Calculated properties

a-HfO2 (6.7 OH/nm²), reaction HfCl4 → HfCl3* + Cl* at a full inhibitor layer of 1-hexyne (bound by BuCCH + OH* → C6H9* + H2O; 5.0 per nm²), less one molecule per cell,, in-plane cell area 1.19 nm², pressure of the gas 10 Pa by transition-state theory on rev-vdW-DF2//r2SCAN+rVV10 (remark: not checked against measurements; from a constrained structure, not a true saddle; one patch of a glass that a learned potential made; the top may be a constrained point on the way into the layer; with estimated vibrations) -> log10 k_fwd (k_fwd in s⁻¹, adsorbed reactant) at 250 °C 7.1